{"compound": "parallel-plate capacitor of wurtzite-type Al0.67Sc0.33N(0001) with both W(110) plates grounded", "system": "8 cation planes thick, ordered alloy with zigzag chains of the rarer cation, bcc W strained to fit the film, abrupt single-domain model, at the interface that the polarization points toward", "method": "r2SCAN+rVV10", "remark": "not checked against measurements", "areal number density of film Sc to electrode W contacts [per nm²]": 18.1, "shortest contact distance between film Sc and electrode W atoms [angstrom]": 2.80, "⟨d⟩ of Sc(film)–W(electrode) contacts [angstrom]": 3.52}
{"compound": "slab of hexagonal wurtzite Al0.67Sc0.33N(0001) in contact on both sides with the W-terminated surface of short-circuited WN(0001) electrodes", "system": "8 cation planes thick, ordered alloy with zigzag chains of the rarer cation, NiAs-type WN strained to fit the film, abrupt single-domain model, at the interface that the polarization points toward", "method": "r2SCAN+rVV10", "remark": "not checked against measurements", "areal number density of film Sc to electrode W contacts [per nm²]": 25.3, "shortest contact distance between film Sc and electrode W atoms [angstrom]": 2.75, "⟨d⟩ of Sc(film)–W(electrode) contacts [angstrom]": 3.67, "areal number density of film Al to electrode W contacts [per nm²]": 21.7, "shortest contact distance between film Al and electrode W atoms [angstrom]": 2.89, "⟨d⟩ of Al(film)–W(electrode) contacts [angstrom]": 3.00}